monoclinic Ca5GeSe6 (C2/m, #12)
functional: DFT-HSE06
calculated least direct gap: 3.25 eV
calculated band gap with spin-orbit coupling: 2.91 eV

trigonal TlMgIO6 (P312, #149)
functional: DFT-HSE06
calculated band gap: 1.91 eV